When Cd(C5H3O2N2)(N3) (#14) is calculated with r2SCAN+D4, the volumetric mass density is 2.46 g/cm3 and the energy relative to competing phases is 283 meV atom⁻¹.
We ran r2SCAN meta-GGA on Ba6Ti7Ta9O42 (#8) and found that its photon-energy span of the optically clear window above the lowest-lying plasmon mode is 3.25 eV, its spectral width of the hyperbolic region is 0.00 eV, its metric chroma (C*) is 3, its color coordinate L* is 46, its colour coordinate a* is 1 and its CIELAB b* is -3.
We ran r2SCAN meta-GGA on a (10-12)-oriented HfBe2 surface (#191) and found that its vacuum work function is 3.95 eV.
When a (2 1 1)-oriented L12 Ni3Si surface (spin-paired calculation) is calculated with r2SCAN meta-GGA, the vacuum work function is 4.80 eV.
When a (0001)-oriented Nb2Fe3Al surface (#194) is calculated with r2SCAN meta-GGA, the γ_surf is 2.54 J m⁻².
We ran r2SCAN meta-GGA on Tc2Si (#62) (remark: the magnetic order is undecided) and found that its largest atomic magnetic moment is 0.38 μ_B, its Js is 0.00 T, its magnitude of the spin polarisation P at the Fermi energy is 0.00 % and its FM stabilisation energy against the most favourable competing order is -2 meV per magnetic atom.
When ordered MgTe0.75Se0.25 (#215) is calculated with MPB, on r2SCAN+rVV10 with the gap of HSE06, the shortest anomalous-dispersion wavelength λ_min of a waveguide is 786 nm.
We ran r2SCAN meta-GGA on BaTiOF4 (Pbcm) and found that its net magnetic moment μ is 0.00 Bohr magnetons per atom.
When In2MoO6 (#136) is calculated with r2SCAN meta-GGA, the BTE-calculated LTC along the a axis at room temperature using r2SCAN is 8.04 W m-1 K-1, the b-axis lattice thermal conductivity at room temperature from the Boltzmann transport equation with r2SCAN is 8.04 W m-1 K-1, the c-axis lattice thermal conductivity at room temperature from the Boltzmann transport equation with r2SCAN is 7.61 W m-1 K-1, the cutoff MFP giving half of the total lattice thermal conductivity at room temperature by the BTE with the r2SCAN meta-GGA is 21.1 nm, the lattice contribution to the thermal conductivity at room temperature (directional average, single isotope per element, r2SCAN + BTE) is 7.95 W m-1 K-1 and the four-phonon contribution to the total scattering rate of heat-carrying phonons at room temperature (BTE, r2SCAN) is 7.5 %.
We ran r2SCAN meta-GGA on Na5Bi2 (#72) and found that its cell volume per atom is 30.2 Å³ per atom.
We ran r2SCAN meta-GGA on the (112) surface of LaCoSi3 (I4mm) (no spin) and found that its γ_surf is 1.28 J m⁻².
We ran r2SCANh on ZrMoO5 (C2/c) and found that its calculated smallest direct band-gap energy Eg,dir is 3.39 eV, its calculated band gap in the presence of spin-orbit coupling is 3.35 eV, its volumetric mass density is 3.85 g/cm3 and its energy relative to competing phases is 90 meV atom⁻¹.
When hexagonal La2O2S is calculated with strained cells' levels (r2SCAN, without spin-orbit coupling), the DP constant for holes is 3.5 eV.
We ran r2SCAN+U on In2V2O7 (I41md) and found that its calculated bandgap is 0.71 eV.
When Cu2ZnSnTe2Se2 (#5) is calculated with r2SCAN meta-GGA (remark: without scattering by electrons), the BTE-calculated LTC along the a axis at room temperature using r2SCAN is 6.35 W m-1 K-1, the b-axis lattice thermal conductivity at room temperature from the Boltzmann transport equation with r2SCAN is 6.57 W m-1 K-1, the c-axis lattice thermal conductivity at room temperature from the Boltzmann transport equation with r2SCAN is 6.86 W m-1 K-1, the lattice contribution to the thermal conductivity at room temperature (directional average, single isotope per element, r2SCAN + BTE) is 6.59 W m-1 K-1 and the r2SCAN-BTE phonon thermal conductivity at room temperature, maximised over all directions is 6.88 W m-1 K-1.
We ran GW (G0W0@r2SCAN) on Na4TiO4 (P-1) (start: r²SCAN) and found that its calculated bandgap is 6.01 eV.
When ordered Mg0.5Cd0.25Zn0.25O (#31) (temperature: 300) is calculated with HSE06 hybrid DFT, the largest principal value of the lattice thermal conductivity tensor at room temperature (HSE06, phonon BTE) is 22.35 W m-1 K-1, the mean lattice contribution to the thermal conductivity at room temperature with all elements monoisotopic (Boltzmann equation, HSE06) is 18.50 W m-1 K-1, the HSE06-BTE ratio of four-phonon to total scattering for heat-conducting modes at room temperature is 6.0 %, the mean free path above which phonons carry half of the heat at room temperature (Boltzmann transport, HSE06) is 198.5 nm, the aa component of the lattice thermal conductivity tensor at room temperature (phonon Boltzmann equation, DFT-HSE06) is 22.35 W m-1 K-1 and the BTE-calculated LTC along the b axis at room temperature using HSE06 is 13.92 W m-1 K-1.
We ran r2SCAN meta-GGA on ordered CdSnAs0.5P1.5 (#5) and found that its r2SCAN-BTE phonon thermal conductivity at room temperature, maximised over all directions is 13.79 W m-1 K-1.
When Sc2S (P4/nmm) is calculated with r2SCAN meta-GGA, the volumetric mass density is 3.28 g/cm3, the energy relative to competing phases is 21 meV atom⁻¹, the energy of cohesion is 5.06 eV/atom and the density of states at the Fermi energy is 0.45 per eV per atom.
We ran PBEsol+U+V on 2H-BaCoO3 (#194) (element: Co) and found that its average U value from linear response theory is 8.51 eV, its linear-response inter-site V averaged over the ligands is 1.21 eV and its d-orbital contribution to the valence band maximum from PBEsol+U+V is 5 %.
We ran r2SCAN with independent particles and HSE06's gap, at long wavelengths on NaInO2 (R-3m) and found that its IPA birefringence Δn(0) in the static limit is 0.071 and its zero-frequency IPA refractive index n(0) is 1.85.
We ran r2SCAN meta-GGA on Rh3SnB (#221) and found that its elastic shear modulus is 78 GPa and its elastic modulus (E) is 209 GPa.
We ran r2SCAN meta-GGA on a (21-30)-oriented HfTa2 surface (#194) and found that its γ_surf is 2.30 J m⁻².
We ran harmonic phonons (r2SCAN+U, with PBEsol+U's Born charges) on Fe5(PO4)4 (#2) and found that its lowest ω_opt(Γ) (r2SCAN+U, < 0 if imaginary) is 76 1/cm, its ω_max(Γ) (r2SCAN+U, no LO-TO splitting) is 1175 1/cm, its r2SCAN+U frequency of the lowest cell-doubling zone-boundary phonon (imaginary modes listed as negative) is 54 1/cm, its lowest phonon frequency ω_min in r2SCAN+U (negative if imaginary, otherwise set to 0) is 0 1/cm, its maximum phonon frequency (r2SCAN+U) is 1226 1/cm and its average vibrational frequency from r2SCAN with a Hubbard U correction is 470 1/cm.
When GdBi3O4Cl4 (#99) (temperature: 300) is calculated with r2SCAN+U+rVV10, the Γ_4ph/Γ_total of heat-carrying phonons at room temperature (r2SCAN+U, BTE) is 6.7 % and the MFP above which phonons contribute half of κL at room temperature from the Boltzmann transport equation with r²SCAN+U is 13.4 nm.
When CuGeAsSe (#160) is calculated with HSE06 hybrid DFT, the calculated bandgap is 0.00 eV.
We ran r2SCAN+rVV10 on a (1 1 0)-oriented PaCl5 surface (#15) and found that its E_vac − E_VBM is 8.35 eV.
We ran DFT (PBEsol) on a (1 0 2)-oriented NaIn2Ga surface (#123) and found that its vacuum work function is 3.30 eV.
When K2TeS3 (P21/c) is calculated with r2SCAN meta-GGA, the volumetric mass density is 2.58 g/cm3, the energy relative to competing phases is -74 meV atom⁻¹ and the energy of cohesion is 3.03 eV/atom.
When InAsTe (Pnma) is calculated with rev-vdW-DF2, the cell volume per atom is 30.2 Å³ per atom.
When Bi8Te3 (#166) is calculated with r2SCAN+rVV10 (remark: without scattering by electrons; metallic, and in good metals electrons carry most of the heat; the lattice part leaves out scattering by electrons, so may be too high), the lattice contribution to the thermal conductivity at room temperature (directional average, single isotope per element, r2SCAN + BTE) is 1.56 W m-1 K-1.
When SrScIO6 (#163) is calculated with r2SCAN meta-GGA, the cell volume per atom is 14.5 Å³ per atom.